First-principles data

With hybrid DFT (HSE06), we obtain for a neutral Mg-on-Nb antisite in MgNbPd6 [P4/mmm] (32-atom cell, from the pure elements) (remark: doubtful: it includes the strain energy of another functional's geometry) a formation energy of 0.4 eV.